Simulation summary

Calculations on GeSi3C4 (space group I-42m) with DFT-HSE06 yield an E_f of -0.1 eV atom⁻¹.

With r²SCAN, without spin-orbit coupling, over all directions, we obtain for CdSr2H4F2 (space group No. 139) a me* of 0.45 mₑ.